Calculated properties

[PBEsol on r2SCAN geometries] Cu-for-Nb substitution in amorphous NbN, mean over sites (remark: not checked against measurements; a learned potential made the glass; some hops differ from the host atom's; some hops end in hardly any well; only 2 sites gave a value; sites were chosen for an easy hop of the host's atom): vacancy-assisted diffusion activation energy measured from the Nb self-diffusion value (difference of migration barriers, less the binding to the vacancy) = -2.24 eV